Computed values

PBEsol predicts that rutile NbO2 (space group P4_2/mnm) has a density of 5.941 g/cm³, a mean NN distance of 2.011 angstrom, an a-axis lattice constant of 4.920 angstrom, a c lattice constant of 2.884 angstrom and an average Nb-site bond length (6 nearest neighbors) of 2.042 angstrom. Experimentally, it has a density of 5.9 g/cm³ (rutile type) and a = 4.846, c = 3.031 Å (rutile, high-temperature form).
r²SCAN gives YGe3O6H3 (space group R3m) a density of 3.541 g/cm³, a mean NN distance of 1.413 angstrom, an a-axis lattice constant of 11.80 angstrom, a c lattice constant of 4.736 angstrom and an average Y-site bond length (6 nearest neighbors) of 2.292 angstrom.
r²SCAN gives TaCo3Si5 (space group Imm2) a density of 6.838 g/cm³, a mean NN distance of 2.321 angstrom, an a-axis lattice constant of 3.804 angstrom, a b of 11.60 angstrom, a c lattice constant of 5.484 angstrom and an average Co-site bond length (8 nearest neighbors) of 2.358 angstrom.
r²SCAN gives Cu6SnTeS8 (space group F-43m) a density of 4.744 g/cm³, a mean NN distance of 2.351 angstrom, an a-axis lattice constant of 10.74 angstrom and an average Te-site bond length (4 nearest neighbors) of 2.582 angstrom.
PBEsol predicts that Mn4Co8ZnIn3 (space group Pm-3m) ((110) plane strained biaxially by +0.5%) has a density of 9.231 g/cm³, a mean NN distance of 2.470 angstrom, a shortest Mn nearest-neighbour distance of 2.481 angstrom, a d_max from Mn to its first coordination shell of 2.923 angstrom and a strain along the (110) plane normal of -0.368 %.
PBEsol gives NaNi2Ga (space group P63/mmc) a density of 4.819 g/cm³, a mean NN distance of 2.463 angstrom, an a-axis lattice constant of 4.058 angstrom, a c lattice constant of 10.15 angstrom and an average Na-site bond length (2 nearest neighbors) of 2.786 angstrom.
r²SCAN predicts that CdMg2Zn2SeTe4 (space group Cm) has a density of 4.794 g/cm³, a mean NN distance of 2.655 angstrom, an a-axis lattice constant of 36.16 angstrom, a b of 4.410 angstrom, a c lattice constant of 7.671 angstrom and a β (conventional cell) of 93.75 deg.
PBEsol predicts that Hg3PbTe4 (space group P-43m) has a density of 7.277 g/cm³, a mean NN distance of 2.877 angstrom, an a-axis lattice constant of 6.702 angstrom and an average Hg-site bond length (4 nearest neighbors) of 2.849 angstrom.
r²SCAN predicts that PbSnTe2 (space group C2/m) has a density of 7.177 g/cm³ and a mean NN distance of 3.209 angstrom.
r²SCAN gives LaYAl2O6 (space group P4/mmm) a density of 6.027 g/cm³, a mean NN distance of 2.010 angstrom, an a-axis lattice constant of 3.734 angstrom, a c lattice constant of 7.466 angstrom and an average Al-site bond length (6 nearest neighbors) of 1.867 angstrom.
PBEsol predicts that Ni5Co2Sn (space group I4/mmm) has a density of 9.616 g/cm³, a mean NN distance of 2.450 angstrom, an a-axis lattice constant of 3.579 angstrom, a c lattice constant of 14.29 angstrom and an average Co-site bond length (12 nearest neighbors) of 2.466 angstrom.
r²SCAN gives Ga2TeS (space group P4/mmm) a density of 5.710 g/cm³, a mean NN distance of 2.789 angstrom, an a-axis lattice constant of 3.944 angstrom, a c lattice constant of 5.591 angstrom and an average Ga-site bond length (6 nearest neighbors) of 2.791 angstrom.
r²SCAN gives B13P2 (space group R-3m) a density of 2.497 g/cm³, a mean NN distance of 1.764 angstrom, an a-axis lattice constant of 6.072 angstrom, a c lattice constant of 12.65 angstrom and an average P-site bond length (4 nearest neighbors) of 1.863 angstrom. Measurements on it find a density of 2.75 g/cm³ (X-ray) and a = 5.984, c = 11.85 Å.
r²SCAN+rVV10 predicts that WVSe4 (space group Cmm2) has a density of 7.389 g/cm³, a mean NN distance of 2.495 angstrom, an a-axis lattice constant of 3.326 angstrom, a b of 12.96 angstrom, a c lattice constant of 5.744 angstrom and an average V-site bond length (6 nearest neighbors) of 2.491 angstrom.
PBEsol gives FrHgCu2S2 (space group C2/m) a density of 6.064 g/cm³, a mean NN distance of 2.470 angstrom, an a-axis lattice constant of 9.156 angstrom, a b of 5.206 angstrom, a c lattice constant of 7.624 angstrom and a β (conventional cell) of 112.1 deg.
rev-vdW-DF2 gives MoSn4S10 (space group P-3m1) a density of 4.511 g/cm³, a mean NN distance of 2.556 angstrom, an a-axis lattice constant of 3.606 angstrom, a c lattice constant of 29.15 angstrom and an average Mo-site bond length (6 nearest neighbors) of 2.492 angstrom.
PBEsol predicts that Cu7Pb (space group I4/mmm) has a density of 10.38 g/cm³, a mean NN distance of 2.529 angstrom, an a-axis lattice constant of 3.835 angstrom, a c lattice constant of 14.19 angstrom and an average first-shell bond length around the Cu site of 2.675 angstrom.
HSE06 gives InGaTa2O8 (space group Cm) a density of 6.987 g/cm³, a mean NN distance of 1.916 angstrom, an a-axis lattice constant of 12.93 angstrom, a b of 3.839 angstrom, a c lattice constant of 6.774 angstrom and a β (conventional cell) of 107.5 deg.
r²SCAN gives InSnCu2 (space group P-6m2) a density of 8.112 g/cm³ and a mean NN distance of 2.599 angstrom.
r²SCAN gives Sr2BaPBi (space group P4/mmm) a density of 4.511 g/cm³, a mean NN distance of 3.159 angstrom, an a-axis lattice constant of 5.777 angstrom, a c lattice constant of 6.094 angstrom and an average Ba-site bond length (2 nearest neighbors) of 3.047 angstrom.
HSE06 predicts that BaAl2TiO6 (space group R3) (R3-type order, 33% pairs of dissimilar atoms) has a density of 4.044 g/cm³, a mean NN distance of 1.929 angstrom, an a-axis lattice constant of 4.982 angstrom and a c lattice constant of 38.42 angstrom.
HSE06 gives Li4B4TeSSe6 (space group P1) a density of 4.121 g/cm³, a mean NN distance of 2.159 angstrom, an a-axis lattice constant of 5.610 angstrom, a b of 5.890 angstrom and a c lattice constant of 10.12 angstrom.
r²SCAN predicts that Co3Mn2Pd2Ni (space group P-4m2) has a density of 8.913 g/cm³, a mean NN distance of 2.614 angstrom, an a-axis lattice constant of 3.696 angstrom, a c lattice constant of 7.611 angstrom and an average Mn-site bond length (12 nearest neighbors) of 2.640 angstrom.
r²SCAN predicts that HfNiGa2 (space group Cmcm) has a density of 10.43 g/cm³, a mean NN distance of 2.481 angstrom, an a-axis lattice constant of 4.030 angstrom, a b of 9.484 angstrom, a c lattice constant of 6.274 angstrom and an average Ni-site bond length (9 nearest neighbors) of 2.576 angstrom.
r²SCAN+rVV10 predicts that ScBi2Se4 (space group R-3m) has a density of 7.002 g/cm³, a mean NN distance of 2.782 angstrom, an a-axis lattice constant of 3.891 angstrom, a c lattice constant of 42.26 angstrom and an average Sc-site bond length (6 nearest neighbors) of 2.710 angstrom.
HSE06 predicts that Na2ZnGeTe4 (space group I-4) has a density of 4.227 g/cm³, a mean NN distance of 2.733 angstrom, an a-axis lattice constant of 7.148 angstrom, a c lattice constant of 10.68 angstrom and an average Ge-site bond length (4 nearest neighbors) of 2.588 angstrom.
r²SCAN predicts that TiZnIn (space group P6_3/mmc) has a density of 7.209 g/cm³, a mean NN distance of 2.724 angstrom, an a-axis lattice constant of 4.482 angstrom, a c lattice constant of 6.041 angstrom and an average In-site bond length (3 nearest neighbors) of 2.587 angstrom.
PBEsol predicts that HfV4CN4 (space group R3m) has a density of 8.196 g/cm³, a mean NN distance of 2.070 angstrom, an a-axis lattice constant of 2.970 angstrom, a c lattice constant of 35.83 angstrom and an average V-site bond length (6 nearest neighbors) of 2.069 angstrom.
r²SCAN gives rock-salt HgSe (I4/mmm starting geometry) a density of 9.833 g/cm³, a mean NN distance of 2.869 angstrom, an a-axis lattice constant of 5.737 angstrom and a d_min(Hg–any atom) of 2.869 angstrom. In experiments on HgSe (zinc blende, F-43m), the density is 8.11 g/cm³.
HSE06 gives BaSrCa2S8 (space group P422) a density of 3.339 g/cm³, a mean NN distance of 2.416 angstrom, an a-axis lattice constant of 6.055 angstrom, a c lattice constant of 7.618 angstrom and an average first-shell bond length around the S site of 2.088 angstrom.
r²SCAN gives CaFeSi2O6 (space group C2/c) (spins alternating (001) planes) a density of 3.656 g/cm³ and a mean NN distance of 1.735 angstrom. When CaFeSi2O6 (hedenbergite (monoclinic pyroxene), C2/c) is measured, the density is 3.55 g/cm³.
HSE06 gives Cu2AlBS4 (space group Fmm2) a density of 3.732 g/cm³ and a mean NN distance of 2.076 angstrom.